{"formula": "beta-Ga2O3", "sg": "C2/m, No. 12", "case": "Ni_i, net charge: +2, number of unpaired electrons: 2", "xc": "HSE06", "shortest Ni–O interatomic distance [Å]": 1.91, "Ni–O stretching force constant for the nearest O atom [eV/Å²]": 10.0, "nickel–oxygen separation for the 2nd to 3rd closest neighbouring oxygen atoms [Å]": 1.99, "Ni–O stretching force constant for the 2nd to 3rd nearest O atoms [eV/Å²]": 6.4, "distance from Ni to each of its 4th through 5th closest O neighbors [Å]": 2.09, "radial spring constant between nickel and the 4th to 5th closest oxygen atoms [eV/Å²]": 2.9}
{"formula": "COOH(ads) on CH2CHCHCH2-precovered Ru(0001) with a CH2CHCHCH2 areal density of 2.0 × 10^14 cm⁻²", "case": "slab cell with a surface area of 1.02 nm²", "xc": "optB88-vdW//rev-vdW-DF2", "remark": "the same calculation in rev-vdW-DF2 missed its lab check on clean surfaces", "formation energy (gas-phase references: H2O, CH4, H2) [eV]": 0.69, "adsorption energy penalty vs. the clean surface (positive = weaker binding) [eV]": -0.27}